[DFT (r2SCAN)] MgPd5Si (space group P4/mmm): L* (CIELAB colour) = 80, colour parameter a* = 2, CIELAB b* = -1, chroma C* = 2
[DFT (r2SCAN)] tricopper silicide (space group Cmmm, no. 65): mean atoms-in-molecules (AIM) basin volume for Cu = 11.2 Å^3, mean atoms-in-molecules (AIM) basin volume for Si = 13.2 Å^3
[hybrid DFT (HSE06)] Ca2BiO4 (space group Pbam, no. 55): calculated band gap Eg = 0.0 eV
[r2SCAN+rVV10] Ba6Ge2Br3Cl (space group C2/m): principal component of the electric field gradient at the germanium site = 1.62 ×10²¹ V/m², quadrupole asymmetry parameter for germanium = 0.21, modulus of the germanium nuclear quadrupole coupling e²Qq/h = 7.67 MHz, highest Ge NQR frequency = 1.27 MHz, principal component of the electric field gradient at the chlorine site = -2.26 ×10²¹ V/m², quadrupole asymmetry parameter for chlorine = 0.33
[r2SCAN + SOC] Sr2PtTiO6 (space group P21/c, no. 14): spin splitting of the valence band = 0.00 meV, k-linear spin-splitting coefficient of the valence band = 0.00 eV Å, SOC-induced conduction-band spin splitting = 0.00 meV, linear spin-splitting coefficient of the conduction band = 0.00 eV Å
[DFT (r2SCAN)] Sc4ON3 (space group Pm-3m, no. 221): V/N = 11 Å³ per atom
[DFT (r2SCAN)] terbium aluminum borate (space group R32, no. 155) (remark: 4f levels left out): pressure coefficient of the band gap dE_g/dP = 12.8 meV/GPa, calculated bandgap volume deformation potential αV = -2.51 eV, calculated derivative of the smallest direct gap with respect to ln V = -2.37 eV, modulus of hydrostatic compression = 197 GPa
[DFT (r2SCAN)] SrNb2S4 (space group Pbcm, no. 57): C44 = 24.6 GPa, C55 = 55.9 GPa, C66 = 40.7 GPa